Mn₃SeS₂ (space group Cmcm)
functional: DFT-r2SCAN
max. AM spin splitting: 0.83 eV
mean altermagnetic band splitting: 0.206 eV
altermagnetic (AM) stabilisation energy ΔE = min(E_non-AM) − min(E_AM): 31.9 meV per magnetic atom

NaFeF₄ (sodium iron fluoride) (space group P2₁2₁2)
functional: r2SCAN+U
max. AM spin splitting: 0.14 eV
mean altermagnetic band splitting: 0.026 eV
altermagnetic (AM) stabilisation energy ΔE = min(E_non-AM) − min(E_AM): 0.0 meV per magnetic atom